DFT results

Q: What does MACE-MPA-0 (machine-learned potential) give for rhombohedral BaIn2PbO6 (No. 148)?
A: The bulk modulus B_0 is 74 GPa.

Task: estimate the MACE-MPA-0 (machine-learned potential) result for trigonal CaNi2InZn2 (No. 164).
Answer: bulk modulus B_0 65 GPa

Task: estimate the GGA-PBEsol result for InAlAsP (Pmmn).
Answer: bulk modulus B_0 82 GPa

Q: What does PET-OMat-S (machine-learned potential) give for rhombohedral Pb3MgPtTe5 (No. 160)?
A: The bulk modulus B_0 is 46 GPa.

Q: What does PET-OMAD-S (machine-learned potential) give for trigonal VTa4NbC6 (No. 164)?
A: The bulk modulus B_0 is 296 GPa.

Task: estimate the GGA-PBEsol result for hexagonal TiZnGe (No. 187).
Answer: bulk modulus B_0 124 GPa

Q: What does GGA-PBEsol give for Sc2TaAsO8 (Cmmm)?
A: The bulk modulus B_0 is 200 GPa.

Task: estimate the PET-OMAD-S (machine-learned potential) result for CdZn5S3Te3 (P3m1).
Answer: bulk modulus B_0 55 GPa